{"compound": "B1 holmium monoselenide", "method": "r²SCAN", "remark": "without LO-TO splitting", "maximum zone-center phonon frequency (no LO-TO splitting) [cm^-1]": 188}
{"compound": "tellurite (tellurium(IV) oxide)", "system": "hole-type charge carriers", "method": "r2SCAN+SOC", "thermopower at 900 K for a doping level of 1e+18 cm⁻³ [uV/K]": 751, "thermopower at 900 K for a doping level of 1e+19 cm⁻³ [uV/K]": 553, "thermopower at 900 K for a doping level of 1e+20 cm⁻³ [uV/K]": 358, "thermopower at 900 K for a doping level of 1e+21 cm⁻³ [uV/K]": 183}
{"compound": "VSbO₂F₆", "space_group": "P1̄", "system": "hole-type charge carriers", "method": "HSE06+SOC", "remark": "The holes are so heavy that they may hop rather than move in bands, which the calculation assumes", "thermopower at 300 K for a doping level of 1e+18 cm⁻³ [uV/K]": 771, "thermopower at 300 K for a doping level of 1e+19 cm⁻³ [uV/K]": 573, "thermopower at 300 K for a doping level of 1e+20 cm⁻³ [uV/K]": 374, "thermopower at 300 K for a doping level of 1e+21 cm⁻³ [uV/K]": 166}
{"compound": "La₃NbO₇", "space_group": "Cmcm", "system": "CB electrons", "method": "HSE06+SOC", "thermopower at 900 K for a doping level of 1e+18 cm⁻³ [uV/K]": -761, "thermopower at 900 K for a doping level of 1e+19 cm⁻³ [uV/K]": -563, "thermopower at 900 K for a doping level of 1e+20 cm⁻³ [uV/K]": -364, "thermopower at 900 K for a doping level of 1e+21 cm⁻³ [uV/K]": -165}
{"compound": "CaCu₂O₄", "space_group": "I4₁/a", "system": "for T = 300 K", "method": "r²SCAN", "third- to second-order force ratio F_3/F_2 in percent at classical thermal displacements": 15, "Γ_4ph as a percentage of Γ_total for heat-carrying phonons": 4, "coherence contribution to lattice thermal conductivity in percent": 2}
{"compound": "YN", "space_group": "P63/mmc", "system": "at 600 K", "method": "r²SCAN", "third- to second-order force ratio F_3/F_2 in percent at classical thermal displacements": 18, "Γ_4ph as a percentage of Γ_total for heat-carrying phonons": 8, "coherence contribution to lattice thermal conductivity in percent": 1}
{"compound": "lanthanum orthoniobate", "space_group": "P2/c", "system": "for T = 300 K", "method": "r²SCAN", "cutoff frequency for 50% of the phonon heat transport [cm^-1]": 68, "cutoff frequency for 90% of the phonon heat transport [cm^-1]": 305}
{"compound": "TiW", "space_group": "Amm2", "method": "PBEsol+SOC", "electrical resistivity along the a axis at 300 K [μΩ cm]": 52, "electrical resistivity along the b axis at 300 K [μΩ cm]": 25, "resistivity parallel to c at 300 K [μΩ cm]": 42}
{"compound": "Cd2Sn2Sb3As", "space_group": "C2", "system": "electrons", "method": "HSE06+SOC", "thermopower at 900 K for a doping level of 1e+18 cm⁻³ [uV/K]": -84, "thermopower at 900 K for a doping level of 1e+19 cm⁻³ [uV/K]": -121}
{"compound": "pseudowollastonite-type barium metagermanate", "system": "hole-type charge carriers", "method": "r2SCAN+SOC", "remark": "The holes are so heavy that they may hop rather than move in bands, which the calculation assumes", "thermopower at 600 K for a doping level of 1e+18 cm⁻³ [uV/K]": 810, "thermopower at 600 K for a doping level of 1e+19 cm⁻³ [uV/K]": 611, "thermopower at 600 K for a doping level of 1e+20 cm⁻³ [uV/K]": 413, "thermopower at 600 K for a doping level of 1e+21 cm⁻³ [uV/K]": 215}
{"compound": "CaAuAs", "space_group": "P6₃/mmc", "system": "for T = 300 K", "method": "r²SCAN", "frequency below which phonons contribute 50% of κ_L in 100 nm grains [cm^-1]": 48, "frequency below which phonons contribute 90% of κ_L in 100 nm grains [cm^-1]": 159}
{"compound": "half-Heusler TbNiSb", "space_group": "F-43m", "system": "holes", "method": "HSE", "thermopower at 300 K for a doping level of 1e+18 cm⁻³ [uV/K]": 446, "thermopower at 300 K for a doping level of 1e+19 cm⁻³ [uV/K]": 253, "thermopower at 300 K for a doping level of 1e+20 cm⁻³ [uV/K]": 92, "thermopower at 300 K for a doping level of 1e+21 cm⁻³ [uV/K]": 24}
{"compound": "SrCaAs₂", "space_group": "P6̄2m", "method": "HSE06+SOC", "σ/τ (undoped, 300 K) [×10¹⁸ per Ω m s]": 5.5e-05, "σ/τ (undoped, 600 K) [×10¹⁸ per Ω m s]": 0.041, "σ/τ (undoped, 900 K) [×10¹⁸ per Ω m s]": 0.47}
{"compound": "α-barium aluminum pentafluoride", "method": "r²SCAN", "calculated smallest direct band-gap energy E_g,dir [eV]": 8.69}
{"compound": "AgGa₅Se₄S₄", "space_group": "P4̄2m", "method": "HSE", "high-frequency dielectric constant": 5.92, "index of refraction": 2.43, "n_max − n_min": 0.026, "reflectance R (hν < E_g)": 0.174, "electronic contribution to the polarizability [Å³ per formula unit]": 48.8}
{"compound": "Y₂Ag₂Se₃S", "space_group": "Cm", "method": "r²SCAN", "square root of the a-axis mean-square displacement of Se at 298 K [Å]": 0.107, "square root of the b-axis mean-square displacement of Se at 298 K [Å]": 0.096, "square root of the c-axis mean-square displacement (MSD) of Se at 298 K [Å]": 0.101, "square root of the a-axis mean-square displacement of S at 298 K [Å]": 0.088, "square root of the b-axis mean-square displacement of S at 298 K [Å]": 0.115, "square root of the c-axis mean-square displacement (MSD) of S at 298 K [Å]": 0.102}